Calculated properties

gaseous MoCpBr⁻, doublet, anion of: bromo(cyclopentadienyl)molybdenum / r2SCAN-D4//ωB97X-D3(BJ) / electronic energy of the sextet relative to the doublet: -0.01 eV
gaseous MnCp2, name: bis(cyclopentadienyl)manganese / PBE0-D3(BJ)//ωB97X-D3(BJ) (remark: a ground state's spin is unsure) / electronic energy of the sextet relative to the doublet: -0.29 eV
gaseous MnCl(CO)5⁺, doublet, cation of: pentacarbonylchloromanganese / ωB97M-V//ωB97X-D3(BJ) (remark: a ground state's spin is unsure) / electronic energy of the sextet relative to the doublet: -0.03 eV
gaseous MoCp(CO), name: carbonyl(cyclopentadienyl)molybdenum / B2GP-PLYP-D3(BJ)//ωB97X-D3(BJ) (remark: a ground state's spin is unsure; spin-contaminated) / electronic energy of the sextet relative to the doublet: 0.35 eV / electronic energy of the quartet relative to the doublet: 0.45 eV